Calculated properties

According to r²SCAN, aluminum nitride (AlN) in P63mc, hexagonal (B4 structure, tensile axis ∥ [0001], uniaxial stress state) has a tensile modulus at low strain of 346 GPa.
According to optB88-vdW//rev-vdW-DF2, atomic H adsorbed on Ir(111) precovered with 23.6 B per nm² (1.61 nm² cell) (remark: the same calculation in rev-vdW-DF2 missed its lab check on clean surfaces; the search may have missed a lower arrangement of the layer) has a H2(g)-referenced formation energy of -0.69 eV.
According to PBE0-D3(BJ)//ωB97X-D3(BJ), gaseous Zn(iBu) (name: isobutylzinc) (remark: not checked against measurements) has a vertical ionisation energy (VIE) of 6.89 eV, an adiabatic ionisation potential (AIP) of 6.73 eV, an electron affinity (vertical) of 0.59 eV, an adiabatic electron affinity (AEA) of 0.71 eV and an E(neutral) − E(anion) at the anion's equilibrium geometry of 0.78 eV.
According to PBE0-D3(BJ)/SMD//B3LYP-D4, Si–N bond cleavage by HF together with H3O⁺ in the silicon nitride cluster model Si(OH)F2-NHSiH3 in aqueous solution (1 M pre-complexed etchant, +3 explicit H2O, associative route) (remark: this method missed its lab check; the change with temperature is unreliable; ωB97M-V's Si-N barriers are far below those from measured etch rates) has a lg(k/s⁻¹) per bond from Eyring theory at 80 °C and c(preassociated etchant) = 1 mol/L of 3.5.
According to rev-vdW-DF2, HfCp(NH) adsorbed on Hf/N-terminated HfN(100) (remark: this method missed its lab check; the program warned about an electronic state) has an E_form using solid Hf and CH4, NH3 and H2 gases as references of 3.02 eV.
According to PBEsol, rock salt GaN with In on 25% of the cation sites (stress-free, one quasi-random Ga36In12N48 cell) (remark: the same calculation in HSE06 missed its lab check) has a computed E_gap (counting any defect levels) of 1.0 eV.
At the ωB97M(2)//PBE0-D3(BJ) level, the gas-phase reaction Zn(hmds)2 → Zn(hmds) + hmds (hmds: bis(trimethylsilyl)amido) (remark: not checked against measurements) shows an enthalpy of bond dissociation at 298 K of 411.5 kJ/mol.
According to r2SCAN+rVV10//rev-vdW-DF2, SiCl3CH3 adsorbed on Si-terminated CoSi2(111) (remark: the same calculation in rev-vdW-DF2 missed its lab check) has an adsorbate binding energy (negative = attractive) of -0.43 eV and a ΔE_form (ref. CH4(g), SiH4(g), HCl(g), H2(g)) of -2.92 eV.
At the r²SCAN level, polar orthorhombic (Pca21) Hf0.5Zr0.5O2 with Sc on 12.5% of the cation sites and compensating vacancies on 3.12% of the O sites ((001) film at +2% biaxial strain, one quasi-random Hf14Zr14Sc4O62 cell) (remark: not checked against measurements; the polar phase is strongly distorted) shows a one third of the trace of the static dielectric tensor at fixed strain of 28.0, a film k value (static, out-of-plane, fixed strain) of 33.3, an orientationally averaged ε∞ of 4.75, a κ along the long axis a (static, fixed strain) of 21.2, an ε22(0), electronic plus ionic, at fixed strain of 29.5 and a static dielectric constant along the polar c axis at fixed strain of 33.3.
At the HSE06 on r2SCAN+rVV10 geometries level, a free-standing (110) film of 7 cation layers cut from monoclinic (P21/c) HfO2 (bare) (remark: not checked against measurements; the k-mesh can miss a band edge) shows a depth of the valence band maximum below the higher of the two surface vacuum levels of 6.41 eV, an E_vac − E_VBM at the surface with the lower E_vac of 6.36 eV, a higher-vacuum-level-side electron affinity of 1.62 eV, a χ (surface with lower E_vac) of 1.56 eV and a computed E_gap (counting any surface states) of 4.8 eV.
At the r²SCAN level, a Ga atom (neighbours O at 1.89, 1.99, 2.01 and 2.02 Å; nearest metal Ga at 3.10 Å; 2.43 Å from the defect) with the most spin in its sphere at an O vacancy holding two H (charge +1; as one H on metal and a hydroxyl; the missing O was bonded to 3 Ga; nearest metals Ga at 1.9 Å, Ga at 1.9 Å, Ga at 2.5 Å, Ga at 3.3 Å and Ga at 3.5 Å) in a-Ga2O3 (remark: a learned potential made the glass; this form is never the stable one in HSE06) shows a local s spin magnetization inside the PAW sphere of 0.189 electrons, a p-projected spin density integrated over the atomic PAW sphere of 0.095 electrons and a nd↑ − nd↓ in the atom's PAW sphere of 0.008 electrons.
At the r2SCAN+rVV10 level, single Nb adatom on a free-standing pristine InSe monolayer (remark: this method missed its lab check; a lower state that displaces an atom of the sheet isn't counted) shows an E_sheet + E_free atom − E_sheet+atom at the most stable site of 3.48 eV and a relative energy of the deepest site (zero: Nb atom in its bulk) of 3.29 eV.